DFT results

* TmMg3Au2 (#26): r2SCAN formation energy from the elements -0.6 eV/atom
* B1 LaAs: r2SCAN formation energy from the elements -1.8 eV/atom [lab value: formation enthalpy = -73 kcal/mol (NaCl structure)]
* Ba2MgTiO5 (Ima2): r²SCAN+U formation energy from the elements -3.1 eV/atom
* L10 FeNi (P4/mmm): r2SCAN formation energy from the elements -0.1 eV/atom
* Ta6C3N (R3): vdW-DF-cx formation energy from the elements -0.8 eV/atom
* Ba2HfTiO6 (P4mm): r2SCAN formation energy from the elements -3.5 eV/atom
* Zr3O (#167): r2SCAN formation energy from the elements -1.5 eV/atom
* LaIrO4 (#14): r2SCAN formation energy from the elements -2.1 eV/atom
* Heusler HoCu2In: r2SCAN formation energy from the elements -0.4 eV/atom
* GeSb4Se4 (#164): r²SCANh formation energy from the elements -0.2 eV/atom
* Sr2ScCrAsO3 (#129): r2SCAN formation energy from the elements -2.6 eV/atom
* Hf2CuGa3 (#8): r2SCAN formation energy from the elements -0.5 eV/atom
* Y2AlGe3 (#62): r2SCAN formation energy from the elements -0.7 eV/atom
* half-Heusler ErPdSb: r²SCAN+rVV10 formation energy from the elements -1.3 eV/atom
* Sr2PdPt2 (Immm): r2SCAN formation energy from the elements -0.8 eV/atom
* Ca4ZnO5 (#79): r2SCAN formation energy from the elements -2.9 eV/atom